Simulation summary

formula	space group	case	theory	remark	change in relaxed cleavage energy per antimony atom (energy of segregation from the crystal to the cleaved surface, negative means embrittlement) [eV]	relative change in relaxed W_sep vs. the pure crystal [%]	Griffith work of fracture after relaxation (both fracture surfaces together) [J/m²]
silicon	Fd-3m, #227	cleavage through a sheet of Sb on Si sites in the (100) plane, Sb coverage 1.69 atoms nm⁻² or 1 per 4 primitive 1×1 cells, no net cell charge, cleavage through a 1.36 Å interlayer gap	PBEsol on rescaled r2SCAN geometries	not checked against measurements; may be of another magnetic state	-1.56	-15.8	2.25